PET-OMAD-S (machine-learned potential) gives Cd4 Se3 Te3 Zn2 (space group No. 156) a G_Hill of 16.22 GPa, a VRH-averaged elastic modulus E of 43.63 GPa, a stiffness matrix element C11 of 67.27 GPa, a stiffness matrix element C12 of 37.62 GPa, a stiffness matrix element C13 of 31.43 GPa and a stiffness matrix element C33 of 87.26 GPa.
r²SCAN gives Pt3 V1 (space group No. 221) a N(E) within ~0.2 eV of EF of 0.899 states/eV per atom, an average Fermi velocity of 3.167 10⁵ m/s, a spin polarization near EF of 60.70 % and a largest atomic spin magnetic moment of 1.613 Bohr magnetons. As measured, Pt3 V1 (phase not stated) has an ordered moment of 1 μB (for V, 1.7 K, atomically ordered).
PBE predicts that Mg1 O6 Zn5 (space group No. 8) (under uniaxial strain of +1.2% in the [001] direction) has a unit-cell edge length a of 11.95 angstrom, a b of 3.281 angstrom, a c of 7.854 angstrom, a mass density of 4.988 g/cc, a nearest-neighbor distance averaged over all atoms of 1.999 angstrom and a minimum first-shell coordination distance d_min of O of 1.982 angstrom.
LDA gives TaNb3V2N6 (space group P3m1) (-0.75% biaxial strain in the (0001) plane) a N(E) within ~0.4 eV of EF of 0.173 states/eV per atom.
PBE predicts that hexagonal nickel monotelluride has a formation enthalpy of -0.19 eV per atom. When NiTe (P63/mmc) is measured, the formation enthalpy is -37.6 kJ/mol (NiAs type, 298 K).
MACE-MPA-0 (machine-learned potential) gives As1 B1 In1 N1 (space group No. 156) a formation enthalpy of -0.04 eV per atom.
PET-OMat-S (machine-learned potential) predicts that titanium monoaluminide (TiAl) (space group No. 187) (biaxial ε∥ = +1.6%, (11-20) plane) has an E_strained − E_unstrained of 4.811 meV/atom and a half-trace of the in-plane stress tensor (compression negative) of 2.703 GPa.
r²SCAN predicts that C1 Ge2 Hf1 Si2 (space group No. 8) has a volume per atom of 17.8 A^3/atom.